PET-OMAD-S (machine-learned potential) predicts that ordered Ba$_{0.5}$Sr$_{0.5}$CdSi$_{0.75}$Ge$_{0.25}$ [#107] has a ΔH$_f$ of -0.38 eV per atom. DFT-LDA predicts that SnTa2S4Se2 [C2/m] (remark: doubtful: it includes the strain energy of another functional's geometry) has a ΔH$_f$ of -0.82 eV per atom. GGA-PBEsol gives AgSrSi [#194] a ΔH$_f$ of -0.35 eV per atom. DFT-LDA predicts that AgZr$_2$Hf [#123] has a ΔH$_f$ of -0.12 eV per atom.